We ran r2SCAN+rVV10 on the etch step (*Si)CH3 + H(g) → *Si• + CH4(g) (H• breaking the last C-Si back bond, from the C side; once the site has reacted with 2 H2) on hydrogen-terminated 4H-SiC(000-1) with one C-H bond per top-layer C atom (0.98 nm² supercell) (remark: this method missed its lab check on barriers; a lower path may exist; may include the relief of strain in an etched pit; on the hexagonally stacked one of this polytype's two terraces; semilocal DFT tends to lower or remove radicals' barriers) and found that its Ea,rev (from adsorbed products) is 2.93 eV. When a Ge dangling bond (backed by three Ge) near the interface of GeO2 on Ge(001) (0.9 Å into the Ge from interface 1, total charge 0, reaction: Ge-Cl + H2O → Ge-OH + HCl) is calculated with RPBE (remark: one path at one site in one model; the products have a lower arrangement; not checked against measurements), the back-reaction barrier, Eb,rev is 0.26 eV and the energy change of the reaction (products minus reactants) is 0.57 eV. We ran LC-ωPBE on an As dangling bond (backed by two Ga and one As) near the interface of Al2O3 on As-terminated GaAs(001) (1.2 Å into the GaAs from interface 1, the upper As-terminated (001) face of GaAs against Al2O3, total charge 0, reaction: As• + HF → As-F + H) (remark: one path at one site in one model; the dangling bond's spin starts on another atom; the released atom ends up bonded, not free; an end point may not be fully relaxed; more than one step, with one saddle converged; the path dips below its end; not checked against measurements) and found that its back-reaction barrier, Eb,rev is 1.19 eV. When the reaction NH3(g) + H* → NH2* + H2(g) (exchange with a surface group; the molecule's H atom bonds to the surface group's H atom, and the rest of the molecule stays on the surface) at a surface In atom on otherwise clean InN(11-20) (1.40 nm² cell) is calculated with RPBE//r2SCAN+rVV10 (remark: not checked against measurements; a higher saddle may lie on the way; a lower path may exist; the barrier may be largely the molecule's release from another site; the saddle covers only a later part of the step; the saddle covers only part of the step), the Ea,rev (from adsorbed products) is 0.05 eV. We ran r2SCAN on the near-interface indium dangling bond (backed by two arsenic atoms and one oxygen atom) in a stack of Al2O3 on indium-terminated InAs(001) (0.7 Å into the InAs from interface 2, the lower cation-terminated (001) face of InAs against Al2O3, total charge 0, reaction: In• + H2O → In-OH + H) (remark: one path at one site in one model; the released atom ends up bonded, not free; the products have a lower arrangement; not checked against measurements) and found that its back-reaction barrier, Eb,rev is 0.08 eV. When a missing O atom near the interface of SiO2 on a relaxed Si0.25Ge0.75(001) substrate (0.1 Å into the Si0.25Ge0.75 from interface 1, total charge 0, reaction: Si-Si + H2 → Si-H + H-Si) is calculated with HSE06 (remark: one path at one site in one model; may include a change elsewhere in the stack; not checked against measurements), the back-reaction barrier, Eb,rev is 2.09 eV. When the etch step CCl4(g) → CCl3 (on 2 Mg) + Cl (on 2 Mg), where the CCl3 is held only through its Cl, with no bond from its C to the surface (CCl4 breaking its C-Cl bond) on bare (100) surface of MgO (1.41 nm² supercell) is calculated with rev-vdW-DF2//r2SCAN+rVV10 (remark: not checked against measurements; a far lower form of the product probably exists; the saddle may be that of another motion), the back-reaction barrier is 0.06 eV. When an O vacancy near the interface of amorphous Hf0.5Zr0.5O2 on amorphous SiO2 (1.2 Å into the amorphous Hf0.5Zr0.5O2 from interface 1, total charge 0, reaction: the O vacancy + H2 → 2 H on its cations) is calculated with RPBE (remark: one path at one site in one model; the H2 is bound to the site; not checked against measurements), the back-reaction barrier, Eb,rev is 1.74 eV. When V_N near the interfaces of SiO2 on polar-terminated GaN (0.7 Å into the GaN from interface 2, the N face, (000-1), of GaN against SiO2, total charge +1, reaction: among the atoms of the N vacancy + H2, a step that breaks Ga-H and Si-H and forms Ga-H and Si-H) is calculated with HSE06 (remark: one path at one site in one model; a more direct path may be much lower; the products have a lower arrangement; not checked against measurements), the back-reaction barrier, Eb,rev is 0.48 eV. We ran HSE06-D3(BJ)//r2SCAN+rVV10 on the etch step *Al + *OH + HCl(g) → *Al-Cl + H2O(g) (HCl turning OH into H2O) on alpha-Al2O3(0001) bearing 5.1 terminal OH/nm² and 5.1 bridging OH/nm² (1.37 nm² supercell) (remark: not checked against measurements; a barrierless path may exist; a higher saddle may lie on the way; the saddle covers only a later part of the step; the saddle covers only part of the step) and found that its Ea,rev (from adsorbed products) is 0.43 eV. When the etch step *GaBr + HBr(g) → *GaBr-Br + H (on 1 As), where Br is shared with Ga (HBr splitting its H-Br bond; once the site has reacted with 1 HBr) on bare (110) surface of In0.5Ga0.5As (1.46 nm² supercell) is calculated with r2SCAN+rVV10 (remark: not checked against measurements; a barrierless path may exist; a higher saddle may lie on the way; the alloy is an ordered stand-in; the molecule first splits at other atoms; the saddle covers only a later part of the step; the saddle covers only part of the step), the back-reaction barrier is 0.13 eV. When the etch step *TiF2 + *O + HF(g) + H2O(g) → *TiF2-F + *O-H + H2O(g), where F is shared with Ti (HF splitting its H-F bond over TiF2 and O, with H2O as the proton's relay) on fluorinated anatase TiO2(101), with 5.2 terminal F and 5.2 bridging F per nm² (surface unit cell of 1.16 nm²) is calculated with ωB97M-V//r2SCAN+rVV10 (remark: not checked against measurements; a higher saddle may lie on the way; the product is barely a minimum; the saddle covers only a later part of the step; the saddle covers only part of the step), the reverse activation barrier relative to the adsorbed products is 0.03 eV. We ran HSE06-D3(BJ)//r2SCAN+rVV10 on the etch step (*Ge)GeH3 + *Ge-H → *Ge + *Ge + GeH4(g) (GeH4 leaving, with a neighbour's H; once the site has reacted with 2 H2) on H-Ge(100) surface (2×1, 1 H on each dimer atom) (1.28 nm² supercell) (remark: r2SCAN+rVV10 missed its lab check on barriers; may include the relief of strain in an etched pit) and found that its Ea,rev (from adsorbed products) is 0.35 eV. We ran RPBE//r2SCAN+rVV10 on the etch step (*N)3SiF + HF(g) → (*N)2SiF2 + *NH (HF breaking the Si-N back bond, with a neighbouring group of the surface as the proton's relay) on a-Si3N4 with 4.3 NH2/nm² and 4.3 NH/nm² (cleavage of the 1.74 Å bond of the Si initially coordinated by F at 1.61 Å and N at 1.74, 1.74 and 1.75 Å, cell area 1.16 nm²) (remark: r2SCAN+rVV10 missed its lab check on barriers; a higher saddle may lie on the way; its edge-sharing tetrahedra may be unusually reactive; one patch of a glass that a learned potential made; one site of one small amorphous model; the saddle covers only a later part of the step; the saddle covers only part of the step; the surface is metastable, as it has a lower form) and found that its back-reaction barrier is 2.17 eV. When a dangling bond of C3≡Si• type near the SiO2/4H-SiC(1-100) interface (0.2 Å into the 4H-SiC from interface 1, total charge 0, reaction: Si• + H2O → Si-OH + H) is calculated with LC-ωPBE (remark: one path at one site in one model; the products have a lower arrangement; not checked against measurements), the back-reaction barrier, Eb,rev is 1.00 eV and the energy change of the reaction (products minus reactants) is 0.44 eV. We ran RPBE//r2SCAN+rVV10 on the etch step *RuF3 + *F → RuF4(g) (the Ru is an adatom, and takes F from the terrace) on Ru(10-10) with 1.1 F/nm² on the terrace (surface unit cell of 0.92 nm²) (remark: not checked against measurements; a higher saddle may lie on the way; its electronic state is in doubt; r2SCAN+rVV10's magnetism here may be an artefact) and found that its reverse activation barrier relative to the adsorbed products is 0.30 eV.